DFT results

* rhombohedral LaAlO3 (space group R-3c), Hf on Al's site next to a vacancy of O: HSE06 pair binding energy (energy released on pairing) for Hf_Al^{+1} + V_O^{0} + e⁻ -> (Hf_Al–V_O)^{0} 0.51 eV, pair binding energy (energy released on pairing) for Hf_Al^{+1} + V_O^{0} + 2 e⁻ -> (Hf_Al–V_O)^{-1} 0.79 eV